First-principles data

Formula; Space group; System; Theory; Result
Ga₃CuIr₄La₂; P4̄m2; neutral La on the Ga site (La_Ga) (4-fold site), pure-element reservoirs, 30-atom supercell; PBEsol; energy of formation 0.69 eV
Ca₆SeTe₂S₃; C2; -; HSE06; calculated electronic band gap 2.50 eV